NbVO₄ in P4̄2₁m, tetragonal, neutral Nb vacancy, 24-atom cell | DFT-PBEsol | average outward displacement of the defect's nearest neighbors 0.136 Å | maximum displacement of a host atom from its unrelaxed position 0.324 Å
NiPdSi₂ in Pmn2₁, orthorhombic, neutral Si vacancy (site 2 of 2), 32-atom cell | DFT-r2SCAN | electronic DOS in a window of about ±0.4 eV centered on the Fermi energy 0.267 states/eV per atom